When the reaction N2H4* → 2 NH2* on Mo(110) precovered with 3.6 Br per nm² (1.12 nm² cell) is calculated with harmonic transition-state theory on r2SCAN+rVV10//rev-vdW-DF2 (remark: the same calculation in rev-vdW-DF2 missed its lab check on clean surfaces' barriers), the log10 of the forward rate coefficient in s⁻¹ at 200 °C is 9.9, the log10 of the forward rate coefficient in s⁻¹ at 300 °C is 10.5, the log10 of the forward rate coefficient in s⁻¹ at 400 °C is 11.0 and the log10 of the reverse rate coefficient in s⁻¹ per surface site at 300 °C, for unit coverages of the reacting species is -13.9.

We ran harmonic transition-state theory on rev-vdW-DF2 on the NH3 + Cl → NH2 + HCl reaction with all species adsorbed on Cu(111) (remark: this method missed its lab check on barriers) and found that its log₁₀(k1/s⁻¹), forward step, per site with θ = 1 for each adsorbed reactant, T = 200 °C is -3.0, its log₁₀(k1/s⁻¹), forward step, per site with θ = 1 for each adsorbed reactant, T = 300 °C is -0.2, its log₁₀(k1/s⁻¹), forward step, per site with θ = 1 for each adsorbed reactant, T = 400 °C is 1.8 and its log10 of the reverse rate coefficient in s⁻¹ per surface site at 300 °C, for unit coverages of the reacting species is 12.5.

When the dissociation of adsorbed CH3C(O)CHCCHC into adsorbed CH2C(O)CHCCHC and H on Ru(0001) is calculated with harmonic transition-state theory on r2SCAN+rVV10//rev-vdW-DF2 (remark: the same calculation in rev-vdW-DF2 missed its lab check on barriers), the log10 of the forward rate coefficient in s⁻¹ at 200 °C is 9.5, the log10 of the forward rate coefficient in s⁻¹ at 300 °C is 10.0, the log10 of the forward rate coefficient in s⁻¹ at 400 °C is 10.3 and the log10 of the reverse rate coefficient in s⁻¹ per surface site at 300 °C, for unit coverages of the reacting species is 6.1.

We ran harmonic transition-state theory on rev-vdW-DF2 on the dissociation of adsorbed CH3CH(CH3)NCH2 into adsorbed CH3CH(CH3)NCH and H on Ni(111) (remark: this method missed its lab check on barriers) and found that its log10 of the forward rate coefficient in s⁻¹ at 200 °C is 11.8, its log10 of the forward rate coefficient in s⁻¹ at 300 °C is 12.0, its log10 of the forward rate coefficient in s⁻¹ at 400 °C is 12.2, its log10 of the reverse rate coefficient in s⁻¹ per surface site at 300 °C, for unit coverages of the reacting species is 7.0 and its log₁₀ of the surface reaction probability per collision from the gas phase at 300 °C is 0.0.

We ran harmonic transition-state theory on optB88-vdW//rev-vdW-DF2 on the reaction HMe-amd* → Me-amd* + H* on Co/Si-terminated CoSi(100) (HMe-amd: N,N'-dimethylacetamidine, Me-amd: N,N'-dimethylacetamidinate) (remark: the same calculation in rev-vdW-DF2 missed its lab check on barriers) and found that its log10 of the forward rate coefficient in s⁻¹ at 200 °C is 8.4, its log10 of the forward rate coefficient in s⁻¹ at 300 °C is 9.4, its log10 of the forward rate coefficient in s⁻¹ at 400 °C is 10.1, its log10 of the reverse rate coefficient in s⁻¹ per surface site at 300 °C, for unit coverages of the reacting species is 3.3 and its log₁₀ of the surface reaction probability per collision from the gas phase at 300 °C is 0.0.

When the reaction Mo((CH3)3CN)(N(CH3)2)2* → Mo((CH3)3CN)(N(CH3)2)* + N(CH3)2* on Si-terminated Mo3Si(110) is calculated with harmonic transition-state theory on optB88-vdW//rev-vdW-DF2 (remark: the same calculation in rev-vdW-DF2 missed its lab check on barriers), the log10 of the forward rate coefficient in s⁻¹ at 200 °C is 9.5, the log10 of the forward rate coefficient in s⁻¹ at 300 °C is 10.1, the log10 of the forward rate coefficient in s⁻¹ at 400 °C is 10.6 and the log10 of the reverse rate coefficient in s⁻¹ per surface site at 300 °C, for unit coverages of the reacting species is 4.2.

We ran harmonic transition-state theory on r2SCAN+rVV10//rev-vdW-DF2 on the reaction SiBr2* → SiBr* + Br* on Si-terminated C54-TiSi2(111) (remark: the same calculation in rev-vdW-DF2 missed its lab check on barriers) and found that its log10 of the forward rate coefficient in s⁻¹ at 200 °C is 7.1, its log10 of the forward rate coefficient in s⁻¹ at 300 °C is 8.1, its log10 of the forward rate coefficient in s⁻¹ at 400 °C is 8.8, its log10 of the reverse rate coefficient in s⁻¹ per surface site at 300 °C, for unit coverages of the reacting species is 8.3 and its log₁₀ of the surface reaction probability per collision from the gas phase at 300 °C is 0.0.

When the reaction Ta(NH2)Br3* → Ta(HBr)(NH)Br2* on N-terminated ε-TaN(10-11) is calculated with harmonic transition-state theory on RPBE//rev-vdW-DF2 (remark: only an estimate, as no saddle converged), the log10 of the forward rate coefficient in s⁻¹ at 200 °C is -2.6, the log10 of the forward rate coefficient in s⁻¹ at 300 °C is 0.2, the log10 of the forward rate coefficient in s⁻¹ at 400 °C is 2.2 and the common logarithm of the rate constant of the back reaction in s⁻¹ at 300 °C is 5.8.

We ran harmonic transition-state theory on r2SCAN+rVV10//rev-vdW-DF2 on the reaction OSiO* → SiO* + O* on Al/Rh-terminated RhAl(110) (remark: the same calculation in rev-vdW-DF2 missed its lab check on barriers) and found that its log10 of the forward rate coefficient in s⁻¹ at 200 °C is 2.6, its log10 of the forward rate coefficient in s⁻¹ at 300 °C is 4.4, its log10 of the forward rate coefficient in s⁻¹ at 400 °C is 5.7 and its log10 of the reverse rate coefficient in s⁻¹ per surface site at 300 °C, for unit coverages of the reacting species is 8.0.

When the dissociation of adsorbed NHN into adsorbed NH and N on Rh(111) is calculated with harmonic transition-state theory on rev-vdW-DF2 (remark: this method missed its lab check on barriers), the log10 of the forward rate coefficient in s⁻¹ at 200 °C is 3.0, the log10 of the forward rate coefficient in s⁻¹ at 300 °C is 4.8, the log10 of the forward rate coefficient in s⁻¹ at 400 °C is 6.0 and the log10 of the reverse rate coefficient in s⁻¹ per surface site at 300 °C, for unit coverages of the reacting species is -7.9.

When the dissociation of adsorbed CHCHO into adsorbed C2H2 and O on Pt(111) is calculated with harmonic transition-state theory on RPBE//rev-vdW-DF2, the log10 of the forward rate coefficient in s⁻¹ at 200 °C is -7.0, the log10 of the forward rate coefficient in s⁻¹ at 300 °C is -3.6, the log10 of the forward rate coefficient in s⁻¹ at 400 °C is -1.1 and the log10 of the reverse rate coefficient in s⁻¹ per surface site at 300 °C, for unit coverages of the reacting species is 1.8.

We ran harmonic transition-state theory on RPBE//rev-vdW-DF2 on the dissociation of adsorbed AlHCl into adsorbed AlH and Cl on the Al/Ir-terminated IrAl(110) surface (remark: a bond is so stretched that an adsorbate may be little more than its pieces) and found that its log10 of the forward rate coefficient in s⁻¹ at 200 °C is -1.8, its log10 of the forward rate coefficient in s⁻¹ at 300 °C is 0.6 and its log10 of the forward rate coefficient in s⁻¹ at 400 °C is 2.4.

When the reaction AlCpCl* → Al(Cp)* + Cl* on Al/Ni-terminated NiAl(110) is calculated with harmonic transition-state theory on r2SCAN+rVV10//rev-vdW-DF2 (remark: the same calculation in rev-vdW-DF2 missed its lab check on barriers), the log10 of the forward rate coefficient in s⁻¹ at 200 °C is 11.3, the log10 of the forward rate coefficient in s⁻¹ at 300 °C is 11.5, the log10 of the forward rate coefficient in s⁻¹ at 400 °C is 11.6 and the log10 of the reverse rate coefficient in s⁻¹ per surface site at 300 °C, for unit coverages of the reacting species is 10.6.

When the dissociation step *CHOH → *CH + *OH on the (111) facet of NiSi terminated by both Ni and Si is calculated with harmonic transition-state theory on r2SCAN+rVV10//rev-vdW-DF2 (remark: the same calculation in rev-vdW-DF2 missed its lab check on barriers), the log10 of the forward rate coefficient in s⁻¹ at 200 °C is 12.4, the log10 of the forward rate coefficient in s⁻¹ at 300 °C is 12.6, the log10 of the forward rate coefficient in s⁻¹ at 400 °C is 12.7 and the log10 of the reverse rate coefficient in s⁻¹ per surface site at 300 °C, for unit coverages of the reacting species is -4.6.

When the reaction TiCp(NH)* + H* → Ti(NH)* + CpH* on N/Ti-terminated TiN(100) is calculated with harmonic transition-state theory on optB88-vdW//rev-vdW-DF2 (remark: the same calculation in rev-vdW-DF2 missed its lab check on barriers; only an estimate, as no saddle converged), the log₁₀(k1/s⁻¹), forward step, per site with θ = 1 for each adsorbed reactant, T = 200 °C is -11.3, the log₁₀(k1/s⁻¹), forward step, per site with θ = 1 for each adsorbed reactant, T = 300 °C is -6.9, the log₁₀(k1/s⁻¹), forward step, per site with θ = 1 for each adsorbed reactant, T = 400 °C is -3.7 and the log10 of the reverse rate coefficient in s⁻¹ per surface site at 300 °C, for unit coverages of the reacting species is 11.9.

When the surface reaction Al(CH3)Br_ads → AlBr_ads + CH3_ads on Al3Ti(110), Al termination is calculated with harmonic transition-state theory on optB88-vdW//rev-vdW-DF2 (remark: the same calculation in rev-vdW-DF2 missed its lab check on barriers), the log10 of the forward rate coefficient in s⁻¹ at 200 °C is 7.5, the log10 of the forward rate coefficient in s⁻¹ at 300 °C is 8.3, the log10 of the forward rate coefficient in s⁻¹ at 400 °C is 8.9 and the log10 of the reverse rate coefficient in s⁻¹ per surface site at 300 °C, for unit coverages of the reacting species is 12.1.

We ran harmonic transition-state theory on RPBE//rev-vdW-DF2 on the dissociation of adsorbed W(CH3) into adsorbed W(CH2) and H on W(110) and found that its log10 of the forward rate coefficient in s⁻¹ at 200 °C is 5.2, its log10 of the forward rate coefficient in s⁻¹ at 300 °C is 6.3, its log10 of the forward rate coefficient in s⁻¹ at 400 °C is 7.1 and its log10 of the reverse rate coefficient in s⁻¹ per surface site at 300 °C, for unit coverages of the reacting species is 6.9.

When the elementary step NH3* + I* ⟶ NH2* + HI* on Al-terminated γ-phase TiAl(110) is calculated with harmonic transition-state theory on rev-vdW-DF2 (remark: this method missed its lab check on barriers; a lower minimum lies just before the saddle; only an estimate, as no saddle converged), the log₁₀(k1/s⁻¹), forward step, per site with θ = 1 for each adsorbed reactant, T = 200 °C is -3.0, the log₁₀(k1/s⁻¹), forward step, per site with θ = 1 for each adsorbed reactant, T = 300 °C is -0.1 and the log₁₀(k1/s⁻¹), forward step, per site with θ = 1 for each adsorbed reactant, T = 400 °C is 2.0.

When the reaction Al(CH3CH(CH2)CH3)Cl2* → AlCl2* + CH3CH(CH2)CH3* on Al/Co-terminated CoAl(110) is calculated with harmonic transition-state theory on optB88-vdW//rev-vdW-DF2 (remark: the same calculation in rev-vdW-DF2 missed its lab check on barriers; no saddle, as the path falls straight to the products), the log10 of the forward rate coefficient in s⁻¹ at 200 °C is 10.0, the log10 of the forward rate coefficient in s⁻¹ at 300 °C is 10.4, the log10 of the forward rate coefficient in s⁻¹ at 400 °C is 10.7, the log10 of the reverse rate coefficient in s⁻¹ per surface site at 300 °C, for unit coverages of the reacting species is 9.6 and the log₁₀ of the surface reaction probability per collision from the gas phase at 300 °C is 0.0.

We ran harmonic transition-state theory on optB88-vdW//rev-vdW-DF2 on the surface reaction AlH(CH3)F_ads → AlHF_ads + CH3_ads on Al3Ta(110), Al termination (remark: the same calculation in rev-vdW-DF2 missed its lab check on barriers) and found that its log10 of the forward rate coefficient in s⁻¹ at 200 °C is 3.8, its log10 of the forward rate coefficient in s⁻¹ at 300 °C is 5.4, its log10 of the forward rate coefficient in s⁻¹ at 400 °C is 6.6, its log10 of the reverse rate coefficient in s⁻¹ per surface site at 300 °C, for unit coverages of the reacting species is 10.8 and its log₁₀ of the surface reaction probability per collision from the gas phase at 300 °C is 0.0.

We ran harmonic transition-state theory on RPBE//rev-vdW-DF2 on the reaction MeCpH* → (MeCp)* + H* on Al/Sc-terminated Al3Sc(111) (MeCpH: 1-methylcyclopentadiene) and found that its log10 of the forward rate coefficient in s⁻¹ at 200 °C is 10.1, its log10 of the forward rate coefficient in s⁻¹ at 300 °C is 10.6, its log10 of the forward rate coefficient in s⁻¹ at 400 °C is 11.0, its log10 of the reverse rate coefficient in s⁻¹ per surface site at 300 °C, for unit coverages of the reacting species is 2.6 and its log₁₀ of the surface reaction probability per collision from the gas phase at 300 °C is -7.6.

We ran harmonic transition-state theory on r2SCAN+rVV10//rev-vdW-DF2 on the reaction cyclo[CCH2CH2CHCHCH2CH2CH]* + O* → cyclo[CCH2CH2CHCCH2CH2CH]* + OH* on Ir(111) (remark: the same calculation in rev-vdW-DF2 missed its lab check on barriers) and found that its log₁₀(k1/s⁻¹), forward step, per site with θ = 1 for each adsorbed reactant, T = 200 °C is 0.1, its log₁₀(k1/s⁻¹), forward step, per site with θ = 1 for each adsorbed reactant, T = 300 °C is 2.5, its log₁₀(k1/s⁻¹), forward step, per site with θ = 1 for each adsorbed reactant, T = 400 °C is 4.1 and its log10 of the reverse rate coefficient in s⁻¹ per surface site at 300 °C, for unit coverages of the reacting species is -0.5.

When *SiBr3Cl → *SiBr3 + *Cl on t-MoSi2(112) (tetragonal phase, Si-terminated) is calculated with harmonic transition-state theory on optB88-vdW//rev-vdW-DF2 (remark: the same calculation in rev-vdW-DF2 missed its lab check on barriers), the log10 of the forward rate coefficient in s⁻¹ at 200 °C is 7.2, the log10 of the forward rate coefficient in s⁻¹ at 300 °C is 8.3, the log10 of the forward rate coefficient in s⁻¹ at 400 °C is 9.1, the log10 of the reverse rate coefficient in s⁻¹ per surface site at 300 °C, for unit coverages of the reacting species is -5.4 and the log₁₀ of the surface reaction probability per collision from the gas phase at 300 °C is -3.5.

When the reaction CH3CC* → CH2CC* + H* on Al-terminated θ-CuAl2(001) is calculated with harmonic transition-state theory on RPBE//rev-vdW-DF2 (remark: the surface itself rearranges), the log10 of the forward rate coefficient in s⁻¹ at 200 °C is 3.1, the log10 of the forward rate coefficient in s⁻¹ at 300 °C is 4.9, the log10 of the forward rate coefficient in s⁻¹ at 400 °C is 6.2 and the log10 of the reverse rate coefficient in s⁻¹ per surface site at 300 °C, for unit coverages of the reacting species is 5.6.